Computed values

[HSE] α-quartz GeO2 (space group P3121), Mg on Ge's site, charge +2, spin 2, about C1 symmetry, nucleus: Ge with 4 O at 1.72 to 1.82 Å, 4.24 Å from the atom with the most spin (remark: a lower, rearranged state exists; the ground state is unsure): germanium-73 quadrupole coupling constant (QCC) = -38.7 MHz, nuclear quadrupole coupling asymmetry η = 0.32, N↑ − N↓ in the atom's Voronoi cell = -0.008 electrons, s contribution to the site's PAW-sphere spin magnetisation = -0.005 electrons, site-projected net spin of p character (PAW sphere) = -0.013 electrons, d contribution to the site's PAW-sphere spin magnetisation = 0.004 electrons